crystal & system & theory & remark & result \\
\hline
B–P pair (neutral atoms, isolated) & lowest unrestricted SCF solution located & scalar-relativistic r2SCAN & - & net number of unpaired spins (0.35 Å apart) 0.00; net number of unpaired spins (0.4 Å apart) 0.00; net number of unpaired spins (0.45 Å apart) 0.00; net number of unpaired spins (0.5 Å apart) 0.00; net number of unpaired spins (0.6 Å apart) 0.00; net number of unpaired spins (0.7 Å apart) 0.00 \\
an isolated pair of neutral Sr and La atoms & lowest electronic state found, spin-unrestricted & scalar-relativistic MP2 & unlike r2SCAN's & net number of unpaired spins (0.6 Å apart) 1; net number of unpaired spins (1.5 Å apart) 3; net number of unpaired spins (2.2 Å apart) 1 \\
an isolated pair of neutral P and Zr atoms & lowest electronic state found, spin-unrestricted & scalar-relativistic r2SCAN & - & net number of unpaired spins (1.1 Å apart) 3; net number of unpaired spins (1.2 Å apart) 3; net number of unpaired spins (1.3 Å apart) 3; net number of unpaired spins (1.4 Å apart) 3; net number of unpaired spins (1.5 Å apart) 3; net number of unpaired spins (1.8 Å apart) 1 \\
Cl–Ca pair (neutral atoms, isolated) & lowest unrestricted SCF solution located & scalar-relativistic r2SCAN & - & net number of unpaired spins (0.2 Å apart) 5; net number of unpaired spins (0.3 Å apart) 3; net number of unpaired spins (0.35 Å apart) 3; net number of unpaired spins (0.4 Å apart) 1; net number of unpaired spins (0.45 Å apart) 1; net number of unpaired spins (0.6 Å apart) 3 \\